Calculated properties

According to PBE0-D3(BJ), the gas-phase reaction Al(NiPr2)3 → Al(NiPr2)2 + NiPr2 has an Al-N bond length to the leaving ligand in the reactant of 1.805 Å, a summed Wiberg-Mayer bond order to the departing ligand of 0.80, a relaxed stretching force constant of the bond being broken of 327 N/m, a QTAIM charge of the leaving ligand in the reactant of -0.82 e and a ΔE_elec for dissociation into unrelaxed fragments of 379 kJ mol⁻¹.